The N–Mg complex (NO–MgAl) in rhombohedral LaAlO3 in R-3c (charge +2, C1 symmetry, local vibrational mode: the 2nd highest of 2 found about its light atoms) was studied in r2SCAN, where its squared amplitude of the normalized mass-weighted eigenvector on an O atom close to the defect equals 0.47, its modal KE fraction (Al neighbour, 1.84 Å from defect N) equals 0.19, its kinetic energy distribution (KED) fraction for the N atom in the defect equals 0.12, its modal KE fraction (O neighbour, 1.47 Å from defect N) equals 0.07 and its modal KE fraction (O neighbour, 1.50 Å from defect N) equals 0.04.

An O atom (bonded to 1 In, 1 Ga and 1 Zn; 2.91 Å from the defect) at an O vacancy (charge +2; the missing O was bonded to 1 Ga and 2 Zn; nearest metals Zn at 2.3 Å, Zn at 2.4 Å, Ga at 2.5 Å, Zn at 2.9 Å and Ga at 3.0 Å) in amorphous oxide with a metal composition of In:Ga:Zn = 1:3:6 was studied in r2SCAN (remark: such values missed their lab check; a learned potential made the glass), where its ¹⁷O C_Q equals 5.68 MHz and its quadrupole asymmetry parameter η equals 0.79.

Within r2SCAN on HSE06 geometries, an In antisite on the P site (InP) in zinc blende InP in F-43m (charge +1, spin 3/2, about Td symmetry, nucleus: In with 4 P at 2.55 to 2.57 Å, 6.49 Å from the atom with the most spin, mean of 12 alike) (remark: the isotropic part lacks core polarization; in a test radical the isotropic part was over 25% off the all-electron value) is found to have an isotropic part of the ¹¹⁵In hyperfine interaction of 18.7 MHz and an anisotropic ¹¹⁵In hyperfine interaction constant b (A∥ = a + 2b) of 2.52 MHz.

Within HSE06, Ga replacing Si near the interface of an amorphous SiO2 layer on amorphous InGaZnO4 (layer: amorphous SiO2, distance from interface 1: 5.7 Å, bonded atoms: 4 O) (remark: one site in one model) is found to have a total spin magnetisation in charge state -1 of 0.00 Bohr magnetons, a shortest bond distance from the Ga atom, to a neighbouring O, charge state -1 of 1.787 angstrom and an IAO-based partial atomic charge on Ga at total charge -1 of 1.21 e.

Within ωB97X-D3(BJ), gaseous Hf(CF3)(NMe2)3⁻ (doublet, anion of: tris(dimethylamido)(trifluoromethyl)hafnium) (remark: the ion is at best metastable) is found to have a zero-point energy of 6.939 eV.

the gas-phase reaction ZnCl(OAc) → ZnCl + OAc was studied in a collision-limit estimate on CCSD(T)//PBE0-D3(BJ) (remark: not checked against measurements; the program warned about an electronic state), where its log10 of an upper bound on the high-pressure rate constant in s⁻¹ at 200 °C equals -31.0, its log10 of an upper bound on the high-pressure rate constant in s⁻¹ at 300 °C equals -22.4 and its log10 of an upper bound on the high-pressure rate constant in s⁻¹ at 400 °C equals -16.3.

Within PBEsol on HSE06 geometries, the Mg–Fe complex (MgGa–FeGa) in wurtzite GaN in P63mc (charge -1, spin 5/2, about Cs symmetry, nucleus: Ga with 4 N at 1.91 to 1.96 Å, 3.21 Å from the atom with the most spin, mean of 2 alike) is found to have a ⁶⁹Ga quadrupole coupling constant of -10.7 MHz and a Voronoi spin population of the atom of 0.013 electrons.

The C interstitial (C(i)) in zinc blende GeSi in F-43m (ordered structure, charge state +1, 1 unpaired electron, free-carrier scattering neglected) was studied in HSE06 (partly with r2SCAN force constants) + T-matrix and Boltzmann transport (remark: the same calculation in r2SCAN missed its lab check on dopants that give free carriers; leaves out scattering by the defect's spin or reorientation; from a small supercell, whose images affect the defect strongly; the real, disordered material conducts heat much less well), where its phonon thermal conductivity at 300 K and a defect density of 1 × 10¹⁷ cm⁻³ equals 132 W m-1 K-1, its κL at 300 K with 1 × 10¹⁸ defects/cm³ equals 125 W m-1 K-1, its phonon thermal conductivity at 300 K and a defect density of 1 × 10¹⁹ cm⁻³ equals 95.4 W m-1 K-1, its phonon thermal conductivity at 300 K and a defect density of 1 × 10²⁰ cm⁻³ equals 47.3 W m-1 K-1 and its phonon thermal conductivity at 300 K and a defect density of 1 × 10²¹ cm⁻³ equals 17.5 W m-1 K-1.

the reaction Ru(tmm)(CO)* → Ru(tmm)* + CO* on Al/Ru-terminated RuAl(110) (tmm: trimethylenemethane) was studied in RPBE//rev-vdW-DF2 (remark: this method puts whole depositions too far uphill), where its surface reaction energy ΔE, each adsorbate in its own cell equals -0.26 eV.

Within HSE06, Ga replacing As near the interface between an Al2O3 overlayer and cation-terminated In0.5Ga0.5As(001) (0.7 Å into the In0.5Ga0.5As from interface 2, the lower cation-terminated (001) face of In0.5Ga0.5As against Al2O3, at a site bonded to 2 Ga + 2 In, Fermi level at the VBM of In0.5Ga0.5As, against α-Ga and grey As) (remark: one site in one model; its depth differs with its charge; a hybrid's energy for a metal is a doubtful reference; not checked against measurements) is found to have a formation energy, charge state -1 of 2.41 eV and a formation energy, charge state -2 of 3.15 eV.

Within HSE06, the Ag interstitial (Ag(i)) in C-type Dy2O3 (remark: a lower state may be missing; the guest may have taken a host atom's site; the carriers may be the host's own; less sure for a partly filled d or f shell; the host's gap may be too narrow; this method missed its lab check) is found to have an E(+1/-1) - E_VBM of 4.38 eV and an E_CBM - E(+1/-1) of 1.08 eV.

a vacuum-separated Hf0.5Zr0.5O2 (001) slab containing 6 cation planes and constructed from the antipolar orthorhombic structure (space group Pbca) (Miller indices for a 10.0 × 5.2 × 5.1 Å cell, alternating Hf and Zr planes, unpassivated, 2 Y_Hf + 1 V_O per 53 Å² cell, dopants in the surface cation layer) was studied in r2SCAN on r2SCAN+rVV10 geometries (remark: not checked against measurements; includes a lasting rearrangement of the host), where its doping reaction energy (reactant: bixbyite Y2O3, by-product: monoclinic HfO2) equals -0.336 eV per Y and its doping-induced change in the vacuum level difference (dopant-side surface minus opposite surface) equals -0.11 eV.